DFT results

Task: estimate the PBEsol ΔSCF on r²SCAN+rVV10 geometries result for a surface S atom (bonded to H and Zn; accepting an H bond from N, donating an H bond to S; level with the adsorbate-free surface's top heavy atom) beside reacted SiMe3(NMe2) (turned into C5H16NSi (with H from the slab, with no bond to the surface)) on zinc-blende ZnS(110) with one H2S per top-layer Zn, one third dissociated to SH + H (coverage 0.82 × 10¹⁴ cm⁻²) (remark: its lab check passed, but had no case like this; the surface is metastable, as it has a lower form; other products may be lower).
Answer: core-level S 2p3/2 binding energy (from the vacuum level of the adsorbate-free surface, calibrated to one measured line) 166.60 eV and core-level S 2p3/2 binding-energy shift (relative to the substrate's own line) 0.13 eV

Q: What does r²SCAN ΔSCF on r²SCAN+rVV10 geometries give for an S atom (bonded to H and C, and to Ge of the surface) of intact adsorbed BuSH on pristine p(2×2)-reconstructed Ge(100) with buckled dimers (coverage 0.78 × 10¹⁴ cm⁻²) (remark: its lab check passed, but had no case like this; less sure, as electrons probably drifted into a level that the hole pulls down)?
A: The core-level S 2p3/2 binding energy (from the vacuum level of the adsorbate-free surface, calibrated to one measured line) is 168.98 eV.